Calculations on tetragonal BaNaP in P4/nmm with B3PW91 yield a calculated E_gap of 1.6 eV.
With PBEsol, we obtain for tetragonal InNi2Zn in P4/mmm a calculated E_gap of 0.0 eV.
Calculations on tetragonal SnMnAg2Se4 in I-42m (on the lattice of Ag2CdSnSe4) with PBEsol+DMFT yield a calculated E_gap of 0.6 eV.
With DSH, we obtain for cubic Li6PO5Cl in F-43m a calculated E_gap of 9.6 eV.